DFT results

With PBEsol+DMFT, we obtain for HfTiVS6 (P3m1, No. 156) a largest lasting moment of a d shell in the paramagnet of 0.790 μB, a largest instantaneous moment of a d shell of 1.881 μB and a mass enhancement of the quasiparticles of 1.701. With PBEsol+DMFT, we obtain for Ba3Mn2FeO9 (P3m1, No. 156) (+0.75% (0001) biaxial strain) a largest lasting moment of a d shell in the paramagnet of 3.826 μB and a largest instantaneous moment of a d shell of 3.974 μB. With PBEsol+DMFT, we obtain for Sc4RhCu2Ga (R-3m, No. 166) a largest lasting moment of a d shell in the paramagnet of 0.043 μB, a largest instantaneous moment of a d shell of 1.181 μB and a mass enhancement of the quasiparticles of 1.005. Calculations on Mg2Mn2S3Se (Cm, No. 8) with PBEsol+DMFT yield a largest lasting moment of a d shell in the paramagnet of 4.800 μB and a largest instantaneous moment of a d shell of 4.821 μB.